vdW-DF-cx predicts that neutral antisite As on the In sublattice (AsIn) in ordered InSb0.75As0.25 (P-43m, No. 215) (32-atom simulation cell) has a net spin moment of the cell of 0.001 μB and a largest spin moment on one atom of 0.000 μB. LDA gives a N atom occupying a C lattice site (NC) (site 6 of 6) in TiSi5C6 (P3m1, No. 156) (x_N = 16.7%) (remark: doubtful) a net spin moment of the cell of 0.380 μB and a largest spin moment on one atom of 0.357 μB. LDA predicts that a neutral Al vacancy (site 2 of 2) in Al4C3 (C2/m) (under +1.2% of biaxial strain in the (11-20) plane, 28-atom cell) (remark: doubtful) has a net spin moment of the cell of 0.206 μB and a largest spin moment on one atom of 0.151 μB. PBEsol gives the neutral N vacancy (VN) (site 2 of 4) in alpha-Si3N4 (28-atom simulation cell) a net spin moment of the cell of 1 μB and a largest spin moment on one atom of 0.108 μB. LDA gives a neutral Li interstitial in SrIn2P2 (P63/mmc) (30-atom cell) (remark: doubtful) a net spin moment of the cell of 0.002 μB and a largest spin moment on one atom of 0.000 μB. PW91 gives Ag substituting for Cd in CdSiN2 (R3m) (1 in 7) a net spin moment of the cell of 1.074 μB and a largest spin moment on one atom of 0.220 μB. PBE gives an Al atom occupying a Zn lattice site (AlZn) in schafarzikite-type ZnSb2O4 (1 out of 4) (remark: doubtful) a net spin moment of the cell of 0.157 μB and a largest spin moment on one atom of 0.003 μB. rSCAN predicts that Cd substituting for Ga (next to 1 Ga, 2 Se and 1 Te) in Ga3Te2Se (C2/m) (1 in 18) (remark: doubtful) has a net spin moment of the cell of 0.456 μB and a largest spin moment on one atom of 0.056 μB. PBE+D3(BJ) predicts that the neutral Hg vacancy (VHg) in HgCdMg2Te4 (P1, No. 1) (32-atom simulation cell) (remark: doubtful) has a net spin moment of the cell of 0.198 μB and a largest spin moment on one atom of 0.062 μB. PBEsol predicts that a B atom occupying a C lattice site (BC) (site 1 of 5) in ordered Sn0.2Si0.8C (R3m, No. 160) (x_B = 6.67%) (remark: doubtful) has a net spin moment of the cell of 0.120 μB and a largest spin moment on one atom of 0.020 μB. LDA predicts that a Mn atom occupying a Co lattice site (MnCo) (next to 6 Co, 1 Ge and 6 Si) in ordered CoGe0.25Si0.75 (R3, No. 146) (1 out of 16) (remark: doubtful: the moment doesn't fit the electron count, so bands are partly filled on this k-mesh) has a net spin moment of the cell of 1.816 μB and a largest spin moment on one atom of 0.859 μB. PBEsol predicts that Cl substituting for Se in pyrite-type ZnSe2 (Pa-3) (1 in 16) (remark: doubtful) has a net spin moment of the cell of 0.407 μB and a largest spin moment on one atom of 0.130 μB. LDA gives a F atom occupying an O lattice site (FO) (next to 1 In) in In2Ba3O6 (I4/mmm, No. 139) (x_F = 16.7%) (remark: doubtful) a net spin moment of the cell of 0.000 μB and a largest spin moment on one atom of 0.000 μB. r2SCAN gives a N atom occupying an O lattice site (NO) (next to 1 W) in tetragonal WO3 (P4/ncc, No. 130) (x_N = 8.33%) a net spin moment of the cell of 1 μB. PBE+D3(BJ) predicts that the neutral P vacancy (VP) (next to 3 Al and 1 Ga) in ordered Ga0.5Al0.5P (R3m, No. 160) (28-atom simulation cell) has a net spin moment of the cell of 0.999 μB and a largest spin moment on one atom of 0.382 μB. PBE gives a Se atom occupying a Br lattice site (SeBr) (site 2 of 2) in SnCs2Br3I3 (Fmm2, No. 42) (1 out of 12) a net spin moment of the cell of 1 μB and a largest spin moment on one atom of 0.383 μB. HSE06+D4 gives neutral antisite Ga on the Se sublattice (GaSe) (site 1 of 2) in gamma-GaSe (biaxial ε∥ = +2% on (0001), 28 atoms/cell) a net spin moment of the cell of 1 μB and a largest spin moment on one atom of 0.101 μB. r2SCAN+rVV10 gives a Cr atom occupying a Mo lattice site (CrMo) in MoWS2Te2 (P-6m2, No. 187) ((0001) biaxial strain ε∥ = -1.6% (ordered-cell indexing), 1 of 4 sublattice sites) (remark: doubtful) a net spin moment of the cell of 0.478 μB and a largest spin moment on one atom of 1.854 μB. LDA predicts that a neutral N vacancy (next to 3 Sn) in Sn3Si3N8 (P-6) (28-atom cell) (remark: doubtful) has a net spin moment of the cell of 1 μB and a largest spin moment on one atom of 0.201 μB. PBEsol+D3 predicts that a Hg atom occupying an Al lattice site (HgAl) in AlCsO2 (Fd-3m, No. 227) (1 out of 8) (remark: doubtful: a missing or small moment may come from starting with too little spin, or none) has a net spin moment of the cell of 0.000 μB and a largest spin moment on one atom of 0.000 μB. r2SCAN+D3(BJ) gives a Cd atom occupying an In lattice site (CdIn) in AlGaInP3 (P3m1, No. 156) (1 out of 4) (remark: doubtful: the moment doesn't fit the electron count, so bands are partly filled on this k-mesh) a net spin moment of the cell of 0.556 μB and a largest spin moment on one atom of 0.064 μB. PBE+D3(BJ) gives a Te atom occupying an I lattice site (TeI) (11-fold site) in hexagonal BaI2 (x_Te = 16.7%) a net spin moment of the cell of 1 μB and a largest spin moment on one atom of 0.218 μB. PW91 predicts that a Mn atom occupying a Zn lattice site (MnZn) (site 2 of 3) in ordered Cd0.5Zn0.5O (P3m1, No. 156) (1 out of 9) (remark: doubtful: the moment doesn't fit the electron count, so bands are partly filled on this k-mesh) has a net spin moment of the cell of 4.875 μB and a largest spin moment on one atom of 4.369 μB. LDA predicts that neutral antisite Li on the Mg sublattice (LiMg) in orthorhombic MgLiN (24-atom simulation cell) (remark: doubtful: the moment doesn't fit the electron count, so bands are partly filled on this k-mesh) has a net spin moment of the cell of 0.584 μB and a largest spin moment on one atom of 0.089 μB.